At the r2SCAN+rVV10 level, KAl2O2N (Amm2) shows a density ρ of 3.11 g/cm³, a formation energy with respect to competing phases of 147 meV/atom and an E_coh of 5.46 eV per atom.
According to r2SCAN+rVV10, the cesium rubidium platinum telluride Cs5RbPtTe2 (Amm2) has a density ρ of 4.89 g/cm³, a formation energy with respect to competing phases of 26 meV/atom and an E_coh of 2.61 eV per atom.